First-principles data

When ordered CaCu$_2$Sn$_{1.5}$Ge$_{0.5}$ (space group P$\bar{4}$m2) is calculated with r2SCAN, the Ge NQCC (absolute value) is 40.0 MHz and the highest nuclear quadrupole resonance frequency of germanium is 6.66 MHz. When Ni$_4$PdSe$_8$ (space group C2/m) is calculated with r2SCAN, the magnetic moment per atom is 0.00 Bohr magnetons per atom.